Simulation summary

crystal; space group; case; method; computed band gap [eV]
BaSrZr2O6; Fm-3m; on the lattice of BaCaZr2O6; PBE0@PBE; 5.85
TiZrPb2O6; Pmm2; -1% (001) biaxial strain; HSE03; 3.36